Compound	Space group	Case	Method	E_f [eV]
Pd5Ag4	I4/mmm	neutral Ag-on-Pd antisite (next to 6 Ag and 6 Pd), 27-atom cell, Ag-rich	PBEsol	-0.13